Calculated properties

Within r²SCAN, pyrochlore Sc2Si2O7 in Fd-3m is found to have an average atomic basin volume of scandium from Bader analysis of 8.2 Å3, an average atomic basin volume of silicon from Bader analysis of 2.5 Å3 and an average atomic basin volume of oxygen from Bader analysis of 11.2 Å3.
triclinic Rb₂H₇P₃O₉ in P-1 was studied in r²SCAN, where its band-gap shift per unit pressure equals 206 meV/GPa, its theoretical slope of E_g versus the natural logarithm of volume equals -2.82 eV, its theoretical direct band gap deformation potential ∂E_g,dir/∂ln V equals -2.71 eV and its bulk modulus of elasticity equals 13.7 GPa.